First-principles data

r2SCAN predicts that Zr2S [P6_3/mmc, no. 194] (at p = 5 GPa) has a change in volume of -3.684 %. HSE06 gives Mo3Ru4Co [Cmm2] a density of states within about 0.2 eV of the Fermi level of 0.622 states/eV per atom, a shear modulus (Hill average) of 121.2 GPa, a Young's modulus (Hill average) of 320.7 GPa, a Poisson's ratio (Hill average) of 0.323, a longitudinal speed of sound in a polycrystal of 6.392 km/s and a transverse speed of sound in a polycrystal of 3.267 km/s. r2SCAN gives UNi4In [F-43m] a density of states within about 0.2 eV of the Fermi level of 1.163 states/eV per atom, a spin polarisation near the Fermi level of 33.33 % and a largest spin moment on one atom of 1.551 μB. PBEsol predicts that Fe5GaSn2 [I4/mmm] has a volume of 13.1 Å³ per atom.